First-principles data

- ZrTeSe4 (C2/m, no. 12), ultrathin sheet, 2 monolayers: rVV10 electron effective mass 0.15 m0
- AlB3N2P2 (Cm, no. 8): TASK electron effective mass 0.84 m0